Calculated properties

Task: estimate the r2SCAN+rVV10 result for As<sub>31</sub>In<sub>17</sub>Te<sub>29</sub>Se<sub>23</sub> glass (remark: a learned potential made the glass).
Answer: density 5.311 g/cm³, Young's modulus 23.9 GPa, mean coordination 2.96, mean bond length 2.663 Å and formation energy -0.143 eV/atom

Q: What does r2SCAN+rVV10 give for 60La<sub>2</sub>O<sub>3</sub>–40Al<sub>2</sub>O<sub>3</sub> glass (mol%) (remark: a learned potential made the glass)?
A: The density is 5.286 g/cm³, the Young's modulus is 86.8 GPa, the mean coordination of the cations is 5.74, the mean bond length is 2.278 Å and the formation energy is -3.54 eV/atom.

Q: What does r2SCAN+rVV10 give for 47SnO<sub>2</sub>–33ZnO–20WO<sub>3</sub> glass (mol%) (remark: a learned potential made the glass)?
A: The density is 6.356 g/cm³, the Young's modulus is 91.7 GPa, the mean coordination of the cations is 5.17, the mean bond length is 2.000 Å and the formation energy is -1.84 eV/atom.

Q: What does r2SCAN+rVV10 give for Sb<sub>38</sub>Ge<sub>30</sub>Te<sub>32</sub> glass (remark: a learned potential made the glass)?
A: The density is 5.821 g/cm³, the Young's modulus is 34.3 GPa, the mean coordination is 3.10, the mean bond length is 2.753 Å and the formation energy is 0.0883 eV/atom.

Q: What does r2SCAN+rVV10 give for amorphous Ge25Sb20Te55 (remark: a learned potential made the glass)?
A: The density is 5.634 g/cm³, the Young's modulus is 23.3 GPa, the mean coordination is 2.83, the mean bond length is 2.781 Å and the formation energy is 0.0362 eV/atom.

Task: estimate the DFT (r2SCAN) result for Fe<sub>68</sub>Co<sub>19</sub>Ta<sub>13</sub> glass (remark: a learned potential made the glass).
Answer: density 9.624 g/cm³, mean coordination 12.8, mean bond length 2.625 Å and formation energy 0.0922 eV/atom

Task: estimate the r2SCAN+rVV10 result for Sb<sub>25</sub>Ge<sub>23</sub>Te<sub>42</sub>Se<sub>10</sub> glass (remark: a learned potential made the glass).
Answer: density 5.626 g/cm³, Young's modulus 24.6 GPa, mean coordination 2.84, mean bond length 2.777 Å and formation energy 0.00322 eV/atom

Task: estimate the r2SCAN+rVV10 result for 9.3Bi<sub>2</sub>O<sub>3</sub>–90.7TeO<sub>2</sub> glass (mol%) (remark: a learned potential made the glass).
Answer: density 6.020 g/cm³, Young's modulus 40.4 GPa, mean coordination of the cations 4.37, mean bond length 2.059 Å and formation energy -1.15 eV/atom

Task: estimate the r2SCAN+rVV10 result for 50.7ZrO<sub>2</sub>–24.6Al<sub>2</sub>O<sub>3</sub>–24.6La<sub>2</sub>O<sub>3</sub> glass (mol%) (remark: a learned potential made the glass).
Answer: density 5.077 g/cm³, Young's modulus 108 GPa, mean coordination of the cations 5.87, mean bond length 2.193 Å and formation energy -3.57 eV/atom

Task: estimate the r2SCAN+rVV10 result for Ge<sub>25</sub>Sb<sub>20</sub>S<sub>40</sub>Te<sub>15</sub> glass (remark: a learned potential made the glass).
Answer: density 4.351 g/cm³, Young's modulus 23.5 GPa, mean coordination 2.71, mean bond length 2.502 Å and formation energy -0.129 eV/atom

Q: What does r2SCAN+rVV10 give for 60.7ZrO<sub>2</sub>–34.6HfO<sub>2</sub>–4.7Al<sub>2</sub>O<sub>3</sub> glass (mol%) (remark: a learned potential made the glass)?
A: The density is 6.652 g/cm³, the Young's modulus is 138 GPa, the mean coordination of the cations is 6.31, the mean bond length is 2.099 Å and the formation energy is -3.65 eV/atom.

Task: estimate the r2SCAN+rVV10 result for 92HfO<sub>2</sub>–8SiO<sub>2</sub> glass (mol%) (remark: a learned potential made the glass).
Answer: density 8.826 g/cm³, Young's modulus 145 GPa, mean coordination of the cations 6.14, mean bond length 2.077 Å and formation energy -3.66 eV/atom

Q: What does r2SCAN+rVV10 give for 62.5TiO<sub>2</sub>–25Nb<sub>2</sub>O<sub>5</sub>–12.5WO<sub>3</sub> glass (mol%) (remark: a learned potential made the glass)?
A: The density is 4.512 g/cm³, the Young's modulus is 96.0 GPa, the mean coordination of the cations is 5.61, the mean bond length is 1.944 Å and the formation energy is -2.97 eV/atom.

Q: What does r2SCAN+rVV10 give for Si<sub>0.57</sub>Al<sub>0.24</sub>Zr<sub>0.19</sub>O<sub>0.77</sub>N<sub>0.74</sub> glass (remark: a learned potential made the glass)?
A: The density is 3.485 g/cm³, the Young's modulus is 157 GPa, the mean coordination of the cations is 4.40, the mean bond length is 1.848 Å and the formation energy is -2.14 eV/atom.

Task: estimate the DFT (r2SCAN) result for Zr<sub>57</sub>Pd<sub>43</sub> glass (remark: a learned potential made the glass).
Answer: density 8.322 g/cm³, mean coordination 12.2, mean bond length 3.031 Å and formation energy -0.494 eV/atom

Task: estimate the r2SCAN+rVV10 result for Si<sub>0.95</sub>Zr<sub>0.05</sub>O<sub>1.381</sub>N<sub>0.413</sub> glass (remark: a learned potential made the glass).
Answer: density 2.694 g/cm³, Young's modulus 106 GPa, mean coordination of the cations 4.07, mean bond length 1.686 Å and formation energy -2.48 eV/atom

Task: estimate the r2SCAN+rVV10 result for amorphous Ga17Se55Te28 (remark: a learned potential made the glass).
Answer: density 4.937 g/cm³, Young's modulus 19.5 GPa, mean coordination 2.53, mean bond length 2.512 Å and formation energy -0.196 eV/atom

Task: estimate the r2SCAN+rVV10 result for amorphous In52Al24Sn24 oxide (remark: a learned potential made the glass).
Answer: density 6.086 g/cm³, Young's modulus 118 GPa, mean coordination of the cations 5.40, mean bond length 2.062 Å and formation energy -2.10 eV/atom

Q: What does r2SCAN+rVV10 give for amorphous Al50Hf36Si14 oxide (remark: a learned potential made the glass)?
A: The density is 5.694 g/cm³, the Young's modulus is 137 GPa, the mean coordination of the cations is 5.18, the mean bond length is 1.924 Å and the formation energy is -3.36 eV/atom.

Q: What does DFT (r2SCAN) give for Co<sub>55</sub>B<sub>19</sub>P<sub>18</sub>Zr<sub>8</sub> glass (remark: a learned potential made the glass)?
A: The density is 7.334 g/cm³, the mean coordination is 11.1, the mean bond length is 2.431 Å and the formation energy is -0.291 eV/atom.

Q: What does r2SCAN+rVV10 give for 55.1ZnO–19.8In<sub>2</sub>O<sub>3</sub>–25.1SiO<sub>2</sub> glass (mol%) (remark: a learned potential made the glass)?
A: The density is 5.333 g/cm³, the Young's modulus is 83.4 GPa, the mean coordination of the cations is 4.62, the mean bond length is 1.990 Å and the formation energy is -2.00 eV/atom.

Q: What does r2SCAN+rVV10 give for Si<sub>0.92</sub>Mg<sub>0.08</sub>O<sub>1.396</sub>N<sub>0.349</sub> glass (remark: a learned potential made the glass)?
A: The density is 2.511 g/cm³, the Young's modulus is 101 GPa, the mean coordination of the cations is 4.06, the mean bond length is 1.693 Å and the formation energy is -2.50 eV/atom.

Task: estimate the a learned potential result for Ge<sub>33</sub>Se<sub>56.3</sub>Te<sub>10.7</sub> glass.
Answer: density 4.250 g/cm³, number density 31.17 atoms/nm³ and mean coordination 2.67

Task: estimate the r2SCAN+rVV10 result for 67.5SiO<sub>2</sub>–26.5Al<sub>2</sub>O<sub>3</sub>–6B<sub>2</sub>O<sub>3</sub> glass (mol%) (remark: a learned potential made the glass).
Answer: density 2.435 g/cm³, Young's modulus 78.8 GPa, mean coordination of the cations 4.02, mean bond length 1.671 Å and formation energy -2.98 eV/atom